At the HSE level, ordered In0.25Ga0.75As in Pm-3m, cubic shows a volume per atom of 20 Å³/atom.
At the r²SCAN level, a neutral Fe-on-Ni antisite defect (next to 4 Fe and 8 Pt) in Ni3Pt4Fe2 in C2/m, monoclinic (36 atoms per supercell) shows a density of states within about 0.4 eV of the Fermi energy of 0.741 states/eV per atom, a spin polarisation near the Fermi level of -60.17 %, a total spin moment per cell of 43.49 Bohr magnetons and a largest on-site spin moment of 3.379 Bohr magnetons.
According to r²SCAN, B4AsP3 in P-43m has a hole conductivity effective mass (directional harmonic mean) of 0.260 m0, an isotropic shear modulus μ (Hill approximation) of 164.4 GPa, an E_Hill of 369.1 GPa, a largest normal-mode wavenumber at the simulation cell's Brillouin-zone center of 796.8 1/cm, an energy relative to the composition-weighted average of BP and BAs in their F-43m forms of 12.41 meV per atom and a ν (Hill average) of 0.123.
According to r²SCAN, Li incorporated on the Al sublattice in scandium aluminate perovskite in Pnma, orthorhombic (1/8 substitution) has a length of lattice vector a of 5.270 angstrom, a unit cell dimension b of 7.179 angstrom, a lattice parameter c of 4.954 angstrom, a ⟨d⟩ from the doped site to its 6 NNs of 2.017 angstrom and a volumetric strain based on volume per atom of 0.961 %.
At the BEEF-vdW level, the (10-10) facet of Sn3Ni2IrLa3 in P-62m, hexagonal (12.8 Å slab) (remark: doubtful: it includes the strain energy of another functional's geometry) shows a specific surface energy of 1.1 J/m².
At the MS-B86bl level, Zr6B3N2 in C2/m, monoclinic (remark: doubtful: it includes the strain energy of another functional's geometry) shows a formation energy per atom of -0.9 eV per atom.
At the LDA level, Br incorporated on the S sublattice (next to 3 Mo) in Mo3WS4Te4 in P-6m2, hexagonal (1/16 substitution) (remark: doubtful: it includes the strain energy of another functional's geometry) shows a substitution energy E_sub of 1.0 eV.
At the HSE level, the (11-20) surface of MgYCuP2 in P3m1 (12.0 Å film) shows a specific surface energy of 1.1 J/m².
At the r²SCAN+SOC level, a neutral Mo-on-Nb antisite in NbW4Mo5 in P4/mmm (40-atom cell) shows a density of states within about 0.4 eV of the Fermi energy of 0.487 states/eV per atom.
At the DD-RSH-CAM level, Rb incorporated on the K sublattice in AuKH3 in I4/mmm, tetragonal (1/8 substitution) shows a computed widest band gap in the vicinity of the Fermi level of 2.836 eV and a computed gap between the highest occupied and lowest unoccupied levels of 2.836 eV.
According to r²SCAN, the (11-20) facet of ZrSrPI in R3m, rhombohedral (6.0 Å slab) has an average nearest-neighbor distance of 2.777 angstrom, a geometric slab thickness excluding atomic radii of 4.532 angstrom and a shortest nearest-neighbor distance of 2.512 angstrom.
At the rev-vdW-DF2 level, Ga8Te5Se2S in Pm, monoclinic shows a formation energy per atom of -0.4 eV per atom.
At the GGA-PBEsol level, P substituting for Se (site 1 of 2) in La5AlSe8 in I-4 (1 in 16) shows a length of lattice vector a of 8.924 angstrom, a lattice parameter c of 8.943 angstrom, a ⟨d⟩ from the doped site to its 9 NNs of 3.099 angstrom and a volumetric strain based on volume per atom of -0.595 %.
At the GGA-PBEsol level, Ni5CoPdMn in Amm2, orthorhombic shows a volume per atom of 11 Å³/atom.
At the r²SCAN level, Ru5NiPt2 in C2/m shows a density of states within about 0.4 eV of the Fermi energy of 1.180 states/eV per atom and an energy relative to the composition-weighted average of Ru5Pt3 and Ru5Ni3 in their C2/m forms of 14.73 meV per atom.
At the r²SCAN level, a neutral Mn-on-Si antisite defect in CoMnCrSi in F-43m, cubic (32 atoms per supercell) (remark: doubtful: the cell may not be fully relaxed) shows a mean outward relaxation of the nearest neighbours around the defect of 0.000 angstrom and a max. displacement of host atoms of 0.090 angstrom.
According to PET-MAD-S 1.6 (machine-learned potential), the (101) facet of PtTiBa in P4/nmm, tetragonal (11.6 Å slab) has a specific surface energy of 1.0 J/m².
According to HSE, Sb incorporated on the P sublattice (site 6 of 8) in BaP10 in Cmc21, orthorhombic (1/60 substitution) has a substitution energy E_sub of 0.9 eV.
At the rVV10 level, a neutral S self-interstitial in MoZrS4 in P-3m1, trigonal (48 atoms per supercell) (remark: doubtful: the cells may differ in a second way, such as a distortion that only some of them made, so their differences needn't come from the stated change) shows a density of states within about 0.4 eV of the Fermi energy of 0.298 states/eV per atom.
According to HSE06+D3(BJ), 2H-tungsten diselenide has a computed widest band gap in the vicinity of the Fermi level of 1.220 eV and a computed gap between the highest occupied and lowest unoccupied levels of 1.220 eV. Measurements on it find a band gap of 1.2 eV (layer-type).
At the r²SCAN level, Fe incorporated on the Co sublattice (site 4 of 8) in CuNiCo4 in P3m1, trigonal (with 12.5% iron) shows a length of lattice vector a of 2.477 angstrom, a lattice parameter c of 24.57 angstrom, a ⟨d⟩ from the doped site to its 12 NNs of 2.527 angstrom and a volumetric strain based on volume per atom of 1.008 %.
At the HSE level, a neutral Mn self-interstitial in MnFrO6At in P312, trigonal (27 atoms per supercell) (remark: not the ground state) shows a computed widest band gap in the vicinity of the Fermi level of 0.606 eV, a computed gap between the highest occupied and lowest unoccupied levels of 0.551 eV, a total spin moment per cell of 12 Bohr magnetons and a largest on-site spin moment of 4.691 Bohr magnetons.
At the r²SCAN level, the (110) facet of Ni4TiMg3 in P4/mmm, tetragonal (10.5 Å slab) shows a density of states within about 0.2 eV of the Fermi energy of 0.653 states/eV per atom.
At the GGA-PBEsol level, Nb incorporated on the Hf sublattice in Al3NiHf2 in R-3m, rhombohedral (1/8 substitution) shows a density of states within about 0.4 eV of the Fermi energy of 0.795 states/eV per atom.
According to HSE, Cu2GeSeS2 in Cc has a volume per atom of 20 Å³/atom.
According to PBEsol+DMFT, the (010) facet of NiFe2B in Pnma, orthorhombic (9.8 Å slab) has a computed band gap of 0.0 eV.
According to HSE, the (001) facet of Ni2Co2Ru in C2/m, monoclinic (10.6 Å slab) has a density of states within about 0.2 eV of the Fermi energy of 0.452 states/eV per atom, a spin polarisation near the Fermi level of -24.34 % and a largest on-site spin moment of 2.272 Bohr magnetons.
At the r²SCAN+D4 level, S substituting for Se (site 4 of 6) in BiSb3Se6 in P21/m (1 in 24) (remark: doubtful: it includes the strain energy of another functional's geometry) shows a substitution energy E_sub of -0.2 eV.
At the GGA-PBEsol level, Cu4MnHgGe2Te8 in Amm2 shows a formation energy per atom of -0.1 eV per atom.
According to r²SCAN, the (11-20) facet of NiPtFe2 in R-3m, rhombohedral (3.9 Å slab) has a density of states within about 0.2 eV of the Fermi energy of 0.748 states/eV per atom, a spin polarisation near the Fermi level of -52.28 % and a largest on-site spin moment of 3.226 Bohr magnetons.
At the PET-OMat-S (machine-learned potential) level, La5As4Bi in I4/mmm shows a wavenumber of the lowest-lying optical phonon at the Brillouin zone centre (negative if imaginary) of 34.65 1/cm.
At the HSE level, the (11-20) surface of Y2CS in P63/mmc (7.3 Å film) shows a specific surface energy of 1.5 J/m².